DFT results

(100)-oriented tetragonal HfGeS surface (#129), 5.4 Å thick
functional: HSE06 hybrid DFT
computed band-gap energy: 0.0 eV

orthorhombic BaSO₄ (#62)
functional: HSE06 hybrid DFT
computed max. energy gap near EF: 8.064 eV
computed HOMO-LUMO gap: 8.064 eV

orthorhombic KTlSe₃ (#36), substitutional tin on the thallium site (SnTl), 1/8 substitution
functional: r²SCAN+SOC
remark: doubtful: it includes the strain energy of another functional's geometry
substitution energy: 0.7 eV

trigonal Sn₄S₃Se₅ (#156), substitutional arsenic on the selenium site (AsSe) (site 2 of 5), 1/15 substitution
functional: HSE06+D3(BJ)
computed HOMO-LUMO gap: 0.000 eV

Pd3Se2 (Cmcm)
functional: r²SCAN+SOC
remark: doubtful: it includes the strain energy of another functional's geometry
formation enthalpy: -0.3 eV per atom

CrP2 (C2/m), (100) surface, 7.1 Å film
functional: HSE06 hybrid DFT
remark: doubtful: it includes the strain energy of another functional's geometry
surface energy σ: 1.7 J/m^2

Ti3AlC2 (P63/mmc), Sb substituting for Al, 1 in 8
functional: r2SCAN meta-GGA
lattice parameter a: 3.078 Å
c-axis length: 18.59 Å
average distance from the dopant site to its 12 nearest neighbors: 2.993 Å
relative change in volume per atom: 0.359 %

trigonal Sb₂Se (#164), substitutional lead on the antimony site (PbSb) (site 3 of 3), 1/24 substitution
functional: DFT-LDA
computed HOMO-LUMO gap: 0.000 eV

Pt4Ni5, (100) film, about 8 Å thick ({110} on the underlying cubic axes), with Fe for the outermost Ni
functional: HSE06 hybrid DFT
remark: doubtful: the cells may be in different spin or electronic states, so their differences needn't come from the stated change
density of electronic states g(E) within roughly 0.2 eV on either side of the Fermi level: 0.318 states/eV per atom
spin polarization near the Fermi level: -18.72 %
highest spin moment of any atom: 3.605 μB

BaZnO2 (Pnma), (100) surface, 6.0 Å film
functional: HISS+SOC
computed band-gap energy: 3.2 eV

(110)-oriented tetragonal TaRh₅Ga₄ surface (#123), 8.3 Å thick
functional: r²SCAN+SOC
vacuum work function: 4.8 eV

MnIn2HfO6 (R3), neutral In vacancy (site 2 of 2), 40-atom cell
functional: PBEsol0
computed HOMO-LUMO gap: 2.636 eV
total magnetic moment per cell: 17 μB
highest spin moment of any atom: 4.583 μB

(100)-oriented orthorhombic MoRh₂ surface (#62), 9.4 Å thick
functional: r2SCAN meta-GGA
mean nearest-neighbour (NN) spacing: 2.636 Å
height difference between the highest and lowest nuclei in the film: 7.835 Å
shortest interatomic distance: 2.582 Å

orthorhombic Pd₄Ni₂Pt₃ (#42)
functional: PET-OMat-S (machine-learned potential)
Voigt–Reuss–Hill shear modulus: 58.97 GPa
isotropic Young's modulus in the Voigt–Reuss–Hill (VRH) scheme: 160.4 GPa
highest phonon frequency at q = 0 for the cell used in the calculation: 202.0 cm^-1
enthalpy of mixing ΔH_mix from the I4/mmm end members Pd₄Ni₅ and Pd₄Pt₅: -20.15 meV atom⁻¹
Poisson's ratio (Voigt–Reuss–Hill average): 0.360
polycrystalline longitudinal elastic wave velocity vl: 4.333 km s⁻¹

tetragonal SrMg₆Al₂ (#123), substitutional yttrium on the strontium site (YSr), 1/4 substitution
functional: MS0
substitution energy: 0.0 eV

monoclinic In₄Al₄As₃Sb₅ (#8), neutral indium self-interstitial (Inᵢ), 32-site supercell, all Δμ = 0 relative to the elemental phases
functional: DFT (PBEsol)
formation enthalpy: 2.4 eV